formula; case; functional; shortest distance from the molecule's Mo to the surface's W [Å]; shortest distance from the molecule's O to the surface's W [Å]; z-position of the precursor Mo relative to the top heavy atom of the undisturbed layer [Å]; Q_Bader(adsorbate) [e]
clean W(110); "MoO2Cl2 adsorbed on a full inhibitor layer of aniline (bound by aniline → C6H6N* + ½ H2; 2.7 per nm²), less one molecule per cell,, slab cell with a surface area of 1.48 nm²"; r2SCAN+rVV10; 2.54; 2.04; -0.3; -2.16